Crystal & Symmetry & Method & Result \\
\hline
Cu$_6$W$_5$S$_{10}$Br$_6$ & Cm & r2SCAN+rVV10 with independent particles and HSE06's gap, at long wavelengths & independent-particle birefringence Δn in the long-wavelength limit 0.354; static refractive index in the independent-particle approximation 2.67 \\
Ti$_2$Mo$_3$Si$_3$ & P1 & r2SCAN+rVV10 & average volume per atom 14.3 Å^3/atom \\
Ba$_2$TiPoO$_6$ & Fm-3m & HSE06 & calculated VBM–CBM gap 3.37 eV \\
Ba$_5$As$_3$ & P6$_3$/mcm & r2SCAN+rVV10 & average volume per atom 36.9 Å^3/atom \\